DFT results

According to r2SCAN+rVV10, Pnma LaYO3(001) with an I4_1/amd Sn(110) overlayer (remark: this method failed a lab check: work of separation) has a W_sep of 0.98 J/m².
According to r2SCAN, Ca2MgMoN4 (Pmn21) has a polaron mass for electrons of 3.5 m0.
According to r2SCAN with HSE06 band edges, W replacing Ti (WTi) in anatase titanium dioxide (in the growth that favours it most) (remark: further charges may be stable) has a formation energy at the VBM for charge state +2 of -6.42 eV.
At the r2SCAN level, ordered TlHg0.5Cd0.5F3 (C2/m) shows an electric field gradient V_zz at Hg of 6.86 ×10²¹ V/m², a mercury electric field gradient (EFG) asymmetry parameter of 0.79, a magnitude of e²qQ/h at the Hg site of 64.2 MHz and a Hg NQR frequency ν_NQR (highest line) of 35.3 MHz.
At the r2SCAN+rVV10 level, Os-189 Mossbauer data on KOsCl6 (R-3) shows an isomer shift δ at the Os site referred to the iridium-189 source of 0.14 mm/s, an Os quadrupole coupling constant of 0.89 mm/s, an electric field gradient V_zz at Os of 1.26 ×10²¹ V/m² and an osmium electric field gradient (EFG) asymmetry parameter of 0.00.
According to r2SCAN, TaW (Pm-3m) has a lowest plasmon energy of 21.59 eV.
According to HSE06, Ag replacing Ge (AgGe) in zinc-blende Ge0.5Si0.5 (F-43m) has a (-1/-2) defect level above the top of the valence band of 0.94 eV and a (-1/-2) defect level below the bottom of the conduction band of 0.16 eV.
According to r2SCAN, Nb2RhAu (P4/mmm) has an electric field gradient V_zz at Nb of -0.34 ×10²¹ V/m², a magnitude of e²qQ/h at the Nb site of 2.63 MHz and a Nb NQR frequency ν_NQR (highest line) of 0.439 MHz.
According to r2SCAN with HSE06 band edges, Fe on Mg's site in Bi6MgO8(SO4)2 (C2) (in the growth that favours it most) has an E_form (E_F at midgap) of -0.29 eV.
According to r2SCAN+U shifted to the HSE06 gap, Ta2WO6 (P4_2/mnm) has a direct absorption edge (α = 10 μm⁻¹) of 1.95 eV and a coefficient of direct absorption for 589 nm light of 28 per μm.
According to r2SCAN + SOC, CuRhVS4 (Imma) has a MAE density of 0.064 MJ/m³ and a magnetocrystalline energy of 0.047 meV per magnetic atom.
At the r2SCAN level, La5Ge6 (Cmmm) shows a heat of formation of -0.88 eV per atom.
At the r2SCAN + SOC level, Na3Mg2FeO6 (C2/m) shows a MAE density of 0.0077 MJ/m³ and a magnetocrystalline energy of 0.0059 meV per magnetic atom.
At the r2SCAN level, Ba5TaN4F2 (Amm2) shows a b-axis hole mass m_h,b of 1.7 m0, a hole effective mass along the c axis of 5.1 m0 and an a-axis hole mass m_h,a of 42 m0.
At the r2SCAN+rVV10 with HSE06 band edges level, Mn replacing In (MnIn) in In2AlSb3 (I-4m2) (in the growth that favours it most) shows an E_form (E_F at midgap) of 0.63 eV.
At the r2SCAN + SOC level, Mo5Mn (Cmmm) shows a MAE density of 0.31 MJ/m³, a magnetocrystalline energy of 0.18 meV per magnetic atom, a μ₀H_K of 2.8 T, a κ (magnetic hardness) of 2.25 and a theoretical maximum energy product of 16 kJ/m³.
According to r2SCAN+U, SrMoF6 (C2/m) has an E_above_hull of 13 meV/atom.
At the r2SCAN+U level, Mg2MnWO6 (R3) shows a largest gap in the vibrational density of states (VDOS) of 33 cm⁻¹.
At the r2SCAN level, ZrAuIn (F-43m) shows an effective mass of the hole polaron of 1.1 m0.
According to r2SCAN, Ir-193 Mossbauer data on WRu2Ir (Amm2) has an iridium quadrupole splitting Δ of -1.53 mm/s, an electric field gradient V_zz at Ir of -9.87 ×10²¹ V/m² and an iridium electric field gradient (EFG) asymmetry parameter of 0.18.
At the r2SCAN+rVV10 with HSE06 band edges level, P63/mmc CuAlO2(10-10) on Fm-3m PbSe(111) (remark: this method missed its lab check) shows a CBM of the film relative to the substrate of 1.44 eV.
According to r2SCAN+rVV10, Ia-3 In2O3(100) with an I4/mmm In(110) overlayer has a dipole-induced potential shift at the interface of -1.23 eV.
At the r2SCAN + SOC level, Nb2MnGa3 (R-3m) shows a Mn orbital moment for magnetization along the a axis of 0.026 μB, an orbital contribution to the Nb magnetic moment with spins oriented along [0.50 1 0.07] of -0.004 μB and an orbital contribution to the Mn magnetic moment with spins oriented along [0.50 1 0.07] of 0.023 μB.
According to r2SCAN + SOC, MnRh5Pt2 (I4/mmm) has a MAE density of 0.22 MJ/m³ and a magnetocrystalline energy of 0.15 meV per magnetic atom.
According to r2SCAN, IrPd2Al2 (Cmmm) has an electric field gradient V_zz at Ir of 8.56 ×10²¹ V/m², an iridium electric field gradient (EFG) asymmetry parameter of 0.17, a magnitude of e²qQ/h at the Ir site of 169 MHz and an Ir NQR frequency ν_NQR (highest line) of 84.8 MHz.
At the r2SCAN with HSE06 band edges level, Mn replacing Pd (MnPd) in PdSe (palladium(II) selenide) (P4_2/mbc) (site 8h at 0.23 0.36 0, in the growth that favours it most) (remark: further charges may be stable) shows an E_form (E_F at midgap) of 0.29 eV.
At the HSE06 + SOC level, n-type carriers in BaGa2Se4 (Cccm) shows a maximum S²σ/τ at 900 K for abs(S) ≥ 100 μV/K of 21 ×10¹⁰ W/(m K² s).
According to HSE06, a H vacancy (VH) in alpha-ZrP (Zr(HPO4)2·H2O) (site 4e at 0.31 0.72 0.83) (remark: further charges may be stable; The perfect crystal gains by a distortion that a defect or a carrier set off in another calculation, so it is probably unstable at 0 K, and these numbers are for the undistorted form) has a (+1/-1) defect level above the top of the valence band of 1.61 eV and a (+1/-1) defect level below the bottom of the conduction band of 5.22 eV.
According to r2SCAN+rVV10 and r2SCAN, Rb2Te (rubidium telluride) (P6_3/mmc) has an effective mass of the hole polaron of 1.8 m0.
According to PBEsol, CaRhO3 (Cmcm) has a resistivity ρ at 300 K of 140.0 μΩ cm.
At the HSE06 + SOC level, the InxAl1−xN (x = 0.3125)/InxAl1−xN (x = 0.1875) heterojunction grown on ZnO(0001) (remark: this method failed a lab check: barrier for holes) shows a VBM of the first layer relative to the second layer of 0.080 eV.
According to r2SCAN+rVV10, Au-197 Mossbauer data on C10H17AuCuN6O (P-1) has a gold quadrupole splitting Δ of 6.93 mm/s, an electric field gradient V_zz at Au of 65.3 ×10²¹ V/m² and a gold electric field gradient (EFG) asymmetry parameter of 0.02.